Computed values

Zr2PdSi2 in Immm, (100) surface, 3.8 Å film by SG4 (remark: doubtful: it includes the strain energy of another functional's geometry) -> surface energy 2.36 J/m²
orthorhombic RuV2 in Cmcm, (001) surface plane, 4.2 Å film by r²SCAN -> surface energy 2.81 J/m²
monoclinic Sc6Te3SeS2 in C2/m, (010) surface plane, 11.6 Å film by GGA-PBEsol -> surface energy 1.07 J/m²
Mg2Sc6N in Fm-3m, (111) surface, 20.9 Å film by HISS (remark: doubtful: it includes the strain energy of another functional's geometry) -> surface energy 1.26 J/m²
trigonal Si4CGe3 in P3m1, (11-20) surface plane, 3.7 Å film by rev-vdW-DF2 (remark: doubtful: it includes the strain energy of another functional's geometry) -> surface energy 0.67 J/m²
rhombohedral Fe7Zr6 in R-3m, (10-11) surface plane, 4.2 Å film by r²SCAN (remark: doubtful: it includes the strain energy of another functional's geometry) -> surface energy 2.14 J/m²
Ca2LaSbO6 in P21/c, (001) surface, 16.5 Å film by HISS+SOC (remark: doubtful: it includes the strain energy of another functional's geometry) -> surface energy 1.38 J/m²
orthorhombic MoNbSi in Pnma, (001) surface plane, 16.1 Å film by HSE (remark: doubtful: it includes the strain energy of another functional's geometry) -> surface energy 2.67 J/m²
tetragonal Zn5Zr2Sc in I4/mmm, (100) surface plane, 8.9 Å film by HISS (remark: doubtful: it includes the strain energy of another functional's geometry) -> surface energy 1.63 J/m²
orthorhombic Pd2Se3 in Pbcn, (010) surface plane, 9.8 Å film by HSEsol (remark: doubtful: it includes the strain energy of another functional's geometry) -> surface energy 0.65 J/m²
hexagonal In3CuIr2Mg3 in P-62m, (10-10) surface plane, 19.8 Å film by TM (remark: doubtful: it includes the strain energy of another functional's geometry) -> surface energy 1.58 J/m²
monoclinic Ga4Au2Sr3 in C2/m, (001) surface plane, 16.9 Å film by PET-OMat-S (machine-learned potential) -> surface energy 0.36 J/m²
Pb4Se3Te in P4/mmm, (110) surface, 15.5 Å film by r²SCAN -> surface energy 0.22 J/m²
FeB-type LaSi in Pnma, (001) surface, 9.0 Å film by GGA-PBEsol -> surface energy 1.24 J/m²
rhombohedral In3Au3Sb in R-3, (0001) surface plane, 11.2 Å film by HSE (remark: doubtful: it includes the strain energy of another functional's geometry) -> surface energy 0.41 J/m²
monoclinic AlIn4P2As3 in Cm, (010) surface plane, 6.3 Å film by PET-OMAD-S (machine-learned potential) -> surface energy 0.66 J/m²